harmonic transition-state theory on RPBE//rev-vdW-DF2 predicts that *MoO2I2 → *MoO2I + *I on NH*-precovered Mo(110), 10.7 NH* nm⁻² (1.12 nm² cell) (remark: the layer rearranges into a higher form than its reference, and a lower one may exist; may be too fast, as any rise to the separated fragments isn't counted) has a log10(k_f/s⁻¹) at 200 °C of 5.2, a log10(k_f/s⁻¹) at 300 °C of 6.5, a log10(k_f/s⁻¹) at 400 °C of 7.4 and a log10(s_r) at 300 °C, with s_r the reactive sticking coefficient without blocking by the layer of -6.3.

RPBE//rev-vdW-DF2 predicts that the reaction Ni(EtCp)2(g) + 7/4 HCHO(g) → Ni(s) + 9/4 cyclo[C(CHCH3)CHCHCHCH](g) + 7/4 H2O(g) (remark: this method missed its lab check, putting depositions too far uphill) has a reaction energy (electronic) of -0.83 eV, a Gibbs free energy of reaction at 200 °C and 1 bar partial pressure of each gas of -1.75 eV, a Gibbs free energy of reaction at 300 °C and 1 bar partial pressure of each gas of -1.93 eV and a Gibbs free energy of reaction at 400 °C and 1 bar partial pressure of each gas of -2.12 eV.

r2SCAN predicts that a Ga atom (bonded to 4 O; 3.12 Å from the defect) at an O vacancy (charge +2; the missing O was bonded to 3 Ga; nearest metals Ga at 2.1 Å, Ga at 2.2 Å, Ga at 3.0 Å, Ga at 3.1 Å and Ga at 3.3 Å) in amorphous Ga2O3 (remark: such values missed their lab check; a learned potential made the glass) has a quadrupole interaction constant C_Q of the ⁷¹Ga nucleus of -16.6 MHz and a quadrupolar asymmetry parameter η_Q of 0.81.

rev-vdW-DF2 gives Hf(CH3O)(MeCp)2(CH3) adsorbed on Hf/N-terminated HfN(100) a d_min(Hf–N), adsorbate Hf to surface N of 2.25 Å, a minimum Hf-Hf bond length between adsorbate and surface of 3.19 Å, a d_min(C–Hf), adsorbate C to surface Hf of 2.38 Å, a d_min(H–Hf), adsorbate H to surface Hf of 2.32 Å, a d_min(O–Hf), adsorbate O to surface Hf of 2.14 Å and a largest Hf-C bond length inside the adsorbate of 2.79 Å.

r²SCAN+rVV10 predicts that As-site C (C(As)) in ordered AlSb0.75As0.25 [P-43m] (an ordered alloy) has a Bader charge of the C atom in charge state 0 of -2.89 e and a Bader charge of the C atom in charge state -1 of -2.89 e.

r²SCAN-D4/SMD//B3LYP-D4 predicts that the breaking of the Ti-O bond by aqueous F⁻ in titanium silicate modeled as the cluster TiF3-OSi(OH)3 (3 further explicit waters, etchant at 1 mol/L, a path on which the metal first binds the new group) (remark: this method missed its lab check; the metal has fewer neighbors than in many solids, so may react far more easily than its film; the metal may hold too few waters; ωB97M-V's barriers on metals are below measured ones; forms with a further bridge, which can be much lower, were left out) has an overall free-energy barrier ΔG‡ (25 °C, largest climb from the reactants or any earlier minimum) of 36.2 kJ/mol and a log10 of the per-bond transition state theory rate in s⁻¹ at 25 °C in 1 M etchant of 6.4.

optB88-vdW//rev-vdW-DF2 gives the reaction Mo(PF3)6* → Mo(PF3)5* + PF3* on Si-terminated tetragonal MoSi2(112) precovered with 3.6 CH3 per nm² (1.65 nm² cell) (remark: the same calculation in rev-vdW-DF2 missed its lab check on clean surfaces' barriers; the barrier may be too high, as the path starts above the reactants' lowest state; only an estimate, as no saddle converged) a forward activation barrier from the adsorbed reactant of 1.74 eV, an E_TS − E(gas-phase reactant) of 0.91 eV and an E_TS(covered) − E_TS(clean), both relative to the gas phase of 0.40 eV.

detailed balance with unit sticking on rev-vdW-DF2 predicts that Rh(100) with adsorbed BH2OC(CH3)(CHC(CH3)(O)) (remark: this method missed its lab check on binding energies; a lower, chelated state may have been missed; some starts fell apart, so it may be short-lived) has a log10(k_des/s⁻¹) at 200 °C of -5.1, a log10(k_des/s⁻¹) at 300 °C of -1.0 and a log10(k_des/s⁻¹) at 400 °C of 1.9.

PBEsol gives NaTaO3 crystallized in a perovskite lattice ((111) film at -2% biaxial strain, space group P21/c) (remark: not checked against measurements) a calculated band gap E_g of 2.81 eV.

ωB97X-D3(BJ) predicts that the product complex of the gas-phase protolysis Nb((CH3)3CN)(N(CH3)2)3 + (CH3)3CNH2 → Nb((CH3)3CNH)((CH3)3CN)(N(CH3)2)2 + HN(CH3)2 (singlet) has a H-N internuclear distance for the bond formed in going from reactants to products of 1.02 Å and a Mayer bond order of the H–N bond formed in the reaction of 0.94.

rev-vdW-DF2 gives the reaction Co(Me-amd)2* → Co(CH3NC(CH3)NCH2)(Me-amd)* + H* on Co/Si-terminated CoSi(100) precovered with 6.4 Cl per nm² (1.56 nm² cell, Me-amd: N,N'-dimethylacetamidinate) (remark: this method missed its lab check on clean surfaces' barriers; the barrier may be far too high, as the path may not begin at the reactant's lowest pose; the surface itself rearranges; the layer rearranges into a higher form than its reference, and a lower one may exist; the barrier may be too low, as DFT didn't follow the whole path; the clean surface was searched harder than the layer) an E_TS(covered) − E_TS(clean), both relative to the gas phase of 2.23 eV.

HSE06 ΔSCF on r²SCAN+rVV10 geometries predicts that a Zr atom (bonded to 4 Cl, and to 3 O of the surface) of intact adsorbed ZrCl4 on hydroxyl-terminated MgO(111) with 13.1 bridging OH groups per square nanometer (coverage 1.09 per nm²) (remark: its lab check passed, but had no case like this; its calibration, in a metal, may not carry over; less sure for a transition metal in a compound) has a Zr 3d5/2 BE (vs. E_vac of the adsorbate-free surface, one-point calibration to experiment) of 184.98 eV.

PBE0-D3(BJ)//ωB97X-D3(BJ) gives the reactant complex of the gas-phase abstraction Rh(C2H4)2(acac) + Cl → Rh(CH3C(O)CHC(CH2)O)(C2H4)2 + HCl (doublet; acac: acetylacetonate) (remark: not checked against measurements) an enthalpy relative to the separated reactants at 298 K of -175.9 kJ/mol.

HSE06 gives Zr-site Cr (Cr(Zr)) in ordered Hf0.5Zr0.5O2 [Cmmm] (remark: this method missed its lab check on levels) a ZPL position for electron capture by a center of charge 0 of 4.11 eV, a structural relaxation energy after a defect of charge 0 captures an electron of 1.07 eV, a mean energy of the phonons coupled to electron capture by a center of charge 0 of 80 meV, a Huang–Rhys factor (lower bound) for electron capture in the 0 charge state of 13.4, a classical NMP barrier (e⁻ capture, initial charge state 0) of 2.15 eV and a PL peak position for radiative electron capture by the 0 charge state of 3.04 eV.

ωB97X-D3(BJ) gives the gas-phase silylation CrO2Cl2 + SiH2Cl2 → CrO2(SiHCl2)Cl + HCl a H-Cl distance (new bond, second product) of 1.28 Å and a MBO of the newly formed H–Cl bond in product 2 of 0.99.

r²SCAN+rVV10 gives the band of the Si-N stretch of NH2 bonded to Si (2 modes per cell) at the reacting site before the step N-H* + SiMe3(NMe2) → N-SiMe3* + HNMe2 on β-Si3N4(10-10) with 4.5 NH2 and 4.5 NH per nm² (1.3 nm² cell) a d_avg of the bonds involved in the stretching mode of 1.729 Å and a bond-projected interatomic force constant in Cartesian coordinates of 19.7 eV/Å².

HSE06 on r²SCAN+rVV10 geometries predicts that 2H-WSe2 (P63/mmc) with O on 6.25% of the Se sites (2.0×10²¹ cm⁻³) (bulk layered crystal, periodic array of neutral dopants, at the undoped r2SCAN+rVV10 lattice, no spin-orbit coupling) (remark: not checked against measurements; other states lie between the host-like edges) has a calculated HOMO–LUMO gap of the doped supercell over the sampled k-points of 1.211 eV.

rev-vdW-DF2 with HSE06 band edges predicts that Bi-site Ba (Ba(Bi)) in BiSbTe3 [P2/m] (an ordered alloy, with the pure elements as reservoirs) (remark: an unsure finite-size correction; not checked against measurements) has a formation energy with the Fermi level at midgap of -2.44 eV and a most stable charge state with the Fermi level at midgap of -1 e.

PBEsol gives Nb_4 on Si(111) terminated with 1 ML CH3, counted as one CH3 per top Si atom (lowest form found, unreacted with the surface) (remark: the same calculation in r2SCAN+rVV10 missed its lab check; rests on an intact structure that is metastable against reacting with the surface) a ΔE per atom relative to bulk metal of 3.47 eV and a splitting energy into 2-atom + 2-atom adsorbed clusters of 5.15 eV.

r²SCAN+rVV10 predicts that a free-standing (001) slab of polar orthorhombic (Pca21) Hf0.5Zr0.5O2 with 6 cation layers (polar axis c, Hf and Zr in alternate planes, 1×2 cell, with 2 × (OH⁻ added on the positive face and H⁺ added on the negative face), doped with 2 In for Hf and 1 O vacancy per 53 Å² cell, dopants in the outermost cation layer at the polarization's positive face) (remark: not checked against measurements; includes a lasting rearrangement of the host; sensitive to the arrangement of H) has an E_vac offset change vs. undoped film (P+ face minus P− face) of 0.69 eV.

HSE06 on r²SCAN geometries predicts that an O atom (bonded to 2 Ga and 2 Zn; 2.56 Å from the defect) at interstitial H (charge -1; as a hydroxyl; nearest metals Ga at 2.2 Å, Zn at 2.4 Å, Zn at 2.5 Å, Ga at 2.5 Å and Zn at 2.6 Å) in a-InGaZnO (In:Ga:Zn = 1:2:1) (remark: such values missed their lab check; a learned potential made the glass; metals trap two of the electrons, and in HSE06 such forms are almost never as stable as charge +1; includes a lasting rearrangement of the glass) has a C_Q(¹⁷O) of 1.99 MHz.

r²SCAN+rVV10 predicts that an α-In2Se3-type monolayer of AlGaSeTe2 with Te-Al-Se-Ga-Te stacking from the bottom (the polar form is the one with its fourfold metal below, in a form that is polar, but stacked as AbBaC, on its own relaxed lattice) (remark: not checked against measurements; the gap closes away from the polar form, so it's sensitive to the k-mesh; the polar form is unstable) has an energy relative to the polar phase of 9.48 meV per 5-atom cell.

rev-vdW-DF2 predicts that Mo(NH2)(PF3)* dissociation to Mo(PF3)* + NH2* on β-Mo2N(001) (Mo/N termination) (remark: this method puts whole depositions too far uphill) has a reaction energy at infinite separation of the adsorbed species of 0.57 eV.

r²SCAN molecular dynamics gives the recoil ejection of SiHCl from the surface of Si0.5Ge0.5(100)-(2×1), with one H on each dimer atom, then modified (added HCl: 3.3 per nm²) (kick along the outward normal to the group SiHCl as a whole, which has 2 Si-Ge bonds to the surface and whose Si lies 3.49 Å below the highest atom, 1.22 nm² cell at 0 K, one trajectory after a recoil of 5.953 eV) a max atomic displacement (slab atoms, at the time of SiHCl escape) of 0.94 Å.

rev-vdW-DF2 predicts that outward N diffusion at the Al-terminated (110) surface of γ-TiAl (indices of the four-atom cell, 1.5 N atoms/nm², from its most stable site up to 2.15 Å deep to that on the surface) (remark: not checked against measurements) has an overall activation barrier E_a (not ZPE-corrected) of 1.90 eV and a ZPE(TS) − ZPE(IS) of -0.02 eV.

r²SCAN ΔSCF on HSE06 geometries gives a Zn atom (bonded to 4 O at 1.93 to 2.03 Å; 2.7 Å from the defect's centre; 0.3 Å into the amorphous HfO2 from the interface) at an O vacancy (charge +2; 2.0 Å into the amorphous InGaZn4O7 from the interface) in a stack of amorphous InGaZn4O7 with an amorphous HfO2 overlayer (remark: atoms' shifts narrowly missed their lab check; one small model of the interface; includes a wider rearrangement of the stack; atoms move off their sites; includes this model's interface dipole) a Zn 2p core-electron binding energy shift (ΔCEBE), zeroed at the interior average of the amorphous InGaZn4O7 film without the defect of 0.31 eV.

r²SCAN on HSE06 geometries gives O-site Cl adjacent to a vacant O site (Cl(O)–Va(O)) in monoclinic ZrO2 (charge 0, spin 1/2, on the O site with 3 Zr at a mean 2.09 Å and the O site with 3 Zr at a mean 2.09 Å, about C1 symmetry, nucleus: Zr with 5 O at 2.11 to 2.34 Å and 1 Cl at 2.42 Å, with the most spin) (remark: hardly checked against measurements for such a metal; much of the isotropic part may be the PAW potential's error; the isotropic part is numerically unsure by about 3 MHz; the orbital term is left out, and may be large; the isotropic part lacks core polarization; in a test radical the isotropic part was over 25% off the all-electron value) an isotropic ⁹¹Zr HFCC of 22.8 MHz.

r2SCAN gives an additional Cl atom in a-Ta75Si25 (in one cell, at the most stable site, with nearby atoms Ta 2.39, Ta 2.44, Ta 2.51, Ta 2.51, Ta 2.60, Ta 2.80 Å away, without zero-point energy) (remark: not checked against measurements; a most stable site has a host atom moved to another place, and a lower one may have been missed; a learned potential made the glass) a solution energy E_s per dissolved atom at the energetically preferred site, from Cl2 gas of 0.97 eV.

r2SCAN gives an In atom (neighbours O at 2.05, 2.09, 2.10, 2.14 and 2.40 Å; nearest metal Zn at 2.95 Å; 3.5 Å from the defect) at interstitial H (charge +1; as a hydroxyl; nearest metals Zn at 2.4 Å, In at 2.6 Å, In at 2.8 Å, In at 2.8 Å and In at 3.4 Å) in amorphous In-Zn-O with In:Zn = 2:1 (remark: not checked against measurements; a learned potential made the glass; includes a lasting rearrangement of the glass; without the cell's charged background, about 0.2 eV higher per unit of positive charge; with the core hole its sign may differ) an initial-state In 1s core-level binding energy shift relative to the In average in the defect-free film of 0.18 eV and an initial-state contribution to the In 1s binding energy shift, referenced to the same atom with no defect present of 0.34 eV.

r²SCAN on HSE06 geometries gives Rh on In's site in bixbyite In2O3 [Ia-3] (charge +1, spin 1/2, on the In site with 6 O at a mean 2.18 Å, about Ci symmetry, nucleus: In with 6 O at 2.11 to 2.29 Å, 3.34 Å from the atom with the most spin, mean of 2 alike) (remark: the isotropic part lacks core polarization) an isotropic part of the ¹¹⁵In hyperfine interaction of 83.6 MHz and an anisotropic ¹¹⁵In hyperfine interaction constant b (A∥ = a + 2b) of 6.66 MHz.

transition-state theory on RPBE with r²SCAN+rVV10's prefactor gives a single Ti adatom at an A step (with a square microfacet) of Cu(111) (remark: the same calculation in r2SCAN+rVV10 missed its lab check on barriers; the adatom is metastable, as it's lower once it enters or rearranges the surface; the prefactor is assumed, and may be tenfold off) a step-down rate per path via exchange with a step-edge atom at 25 °C of 2.4e+07 s⁻¹, a step-down rate per path via exchange with a step-edge atom at 100 °C of 2.2e+08 s⁻¹, a step-down rate per path via exchange with a step-edge atom at 250 °C of 2.7e+09 s⁻¹ and a step-down rate per path via exchange with a step-edge atom at 400 °C of 1.1e+10 s⁻¹.

HSE06 predicts that N at an O vacancy near the interface of SiO2 with the polar faces of 4H-SiC (0.7 Å into the amorphous SiO2 from interface 2, the C face, (000-1), of 4H-SiC against SiO2) (remark: one site in one model; shallow levels aren't counted) has a stable charge state in the p-type limit (E_F at the top of the 4H-SiC valence band) of 1 e and a stable charge state for E_F at the 4H-SiC conduction band minimum of -1 e.